DFT results

[HSE06 (partly with r2SCAN force constants) + T-matrix and Boltzmann transport] zinc blende SiC, In_C, defect conc. 1E20/cm3, q = +1, 2 unpaired e⁻, excl. free-carrier scattering (remark: the same calculation in r2SCAN missed its lab check on dopants that give free carriers; the defect's scattering is probably a little low; leaves out scattering by the defect's spin or reorientation; may not be converged in the phonon mesh; rough, as its electronic state depends on the k-points): lattice thermal conductivity at 200 K = 171 W/(m K), lattice thermal conductivity at 400 K = 121 W/(m K), lattice thermal conductivity at 600 K = 95.0 W/(m K)
[HSE06 (partly with r2SCAN force constants) + T-matrix and Boltzmann transport] C (Fd-3m), Bi on C's site, neutral, 1 unpaired electron, 1e20 defects/cm³ (remark: the same calculation in r2SCAN missed its lab check; leaves out scattering by the defect's spin or reorientation; from a small supercell, whose images affect the defect strongly): lattice thermal conductivity at 200 K = 389 W/(m K), lattice thermal conductivity at 400 K = 397 W/(m K), lattice thermal conductivity at 600 K = 384 W/(m K)
[PBEsol (partly with r2SCAN force constants) + T-matrix and Boltzmann transport] Ga1 In1 O4 Zn1 (R3m, #160), B_In, ordered model, defect charge +3, 1 unpaired electron, B relaxed off-centre, carriers not scattering phonons, 1·10²⁰ defects/cm³, direction-averaged value (remark: the same calculation in r2SCAN missed its lab check on dopants that give free carriers; the defect's scattering is probably a little low; leaves out scattering by the defect's spin or reorientation; the real, disordered material conducts heat much less well): lattice thermal conductivity at 200 K = 20.4 W/(m K), lattice thermal conductivity at 400 K = 10.9 W/(m K), lattice thermal conductivity at 600 K = 7.65 W/(m K)
[r2SCAN + T-matrix and Boltzmann transport] wurtzite GaN, Ce_Ga, defect charge +1, conc. 1E20 cm-3, w/o free-carrier scattering, directional avg. (remark: this method missed its lab check on dopants that give free carriers; the defect's scattering is probably a little low): lattice thermal conductivity at 200 K = 114 W/(m K), lattice thermal conductivity at 400 K = 73.9 W/(m K), lattice thermal conductivity at 600 K = 56.0 W/(m K)